Ni7GaAs2 (I4/mmm) was studied in DFT-LDA, where its density of states within about 0.4 eV of the Fermi level equals 0.595 states/eV per atom. TaNbNiSi2 (Cm) was studied in BLYP, where its density of states within about 0.4 eV of the Fermi level equals 0.325 states/eV per atom. Zr at a substitutional site (Zr(Np)) (site 2 of 2) in Np (P4/nmm) (1-in-32 replacement) was studied in SOGGA, where its density of states within about 0.4 eV of the Fermi level equals 2.555 states/eV per atom. Within r²SCAN+SOC, Sc substituting for Zr in ZrSi2 (Cmcm) (10% Sc) is found to have a density of states within about 0.4 eV of the Fermi level of 0.212 states/eV per atom. ScNiSi3 (Cmmm) was studied in r²SCAN+rVV10, where its density of states within about 0.4 eV of the Fermi level equals 0.236 states/eV per atom. Neutral antisite Se on the Pt sublattice (Se(Pt)) (site 3 of 5) in ordered PtSe1.8Te0.2 (P3m1) (periodic cell with 60 atoms) was studied in HSE12, where its density of states within about 0.4 eV of the Fermi level equals 0.139 states/eV per atom. The neutral Hf vacancy (V(Hf)) in ordered HfTa0.5Nb0.5C2 (I4/mmm) (periodic cell with 32 atoms) was studied in GGA-PBEsol, where its density of states within about 0.4 eV of the Fermi level equals 0.288 states/eV per atom. Within DFT-LDA, an As-for-Si substitution (As(Si)) (next to 6 Co, 1 Fe and 6 Si) in FeCo3Si4 (R3) (1-in-16 replacement) is found to have a density of states within about 0.4 eV of the Fermi level of 0.678 states/eV per atom, a net spin moment of the cell of 0.002 μB, a largest spin moment on one atom of 0.000 μB and a spin polarisation near the Fermi level of -14.19 %.